monoclinic strontium palladium antimonide (SrPd₂Sb₂) [P2₁/m]
functional: r2SCAN
electronic density of states at the Fermi level N(E_F): 0.41 per eV per atom

tetragonal lutetium cobalt germanide (Lu₅Co₄Ge₁₀) [P4/mbm]
functional: r2SCAN
principal component of the electric field gradient at the cobalt site: 3.18 ×10²¹ V/m²
asymmetry parameter of the electric field gradient at Co: 0.58
unsigned quadrupole coupling constant (QCC) of Co: 32.3 MHz
position of the highest-frequency peak in the cobalt NQR spectrum: 6.69 MHz

orthorhombic intermetallic IrCuGaAl [Cmme]
functional: r2SCAN
plasma frequency ω_p: 2.29 eV
root-mean-square Fermi velocity: 5.51 ×10⁵ m/s
ρλ: 58.4 ×10⁻¹⁶ Ω m²
smallest principal plasma frequency: 2.12 eV
max. plasma freq.: 2.40 eV
ρλ product along the best axis: 47.0 ×10⁻¹⁶ Ω m²

monoclinic cesium yttrium titanium selenide (CsYTiSe₄) [P2₁/m]
functional: r²SCAN+rVV10
mean net atomic charge of Cs from Bader analysis: 0.82 e
mean net atomic charge of Y from Bader analysis: 1.98 e
mean net atomic charge of Ti from Bader analysis: 1.65 e
mean net atomic charge of Se from Bader analysis: -1.11 e

tetragonal indium gallium antimonide (InGaSb₂) [I-42d]
functional: r²SCAN+rVV10
computed direct band gap: 0.27 eV
computed energy gap including spin-orbit interaction: 0.06 eV
expt.: Ga0.5In0.5Sb (alloy, F-43m): band gap 0.34 eV

cubic intermetallic Co₂FeGa [Fm-3m]
functional: r2SCAN
reflectance trough wavelength: 460 nm
dip reflectance: 53 %

tetragonal AgCu₂SiS₄ [I-42m]
functional: r2SCAN
on-site magnetic moment m_Ag: 0.06 μ_B
on-site magnetic moment m_Cu: 0.15 μ_B
on-site magnetic moment m_S: 0.06 μ_B

SrPd2S3 [P41212]
functional: r2SCAN
density of states effective mass for electrons: 3.5 m_0
CB effective density of states at 300 K: 1.6e+20 cm^-3
energy of the next conduction band above the lowest one: 0.00 eV
hole eff. mass: 1.4 m_0
density of states effective mass of holes: 1.5 m_0
VB effective density of states at 300 K: 4.6e+19 cm^-3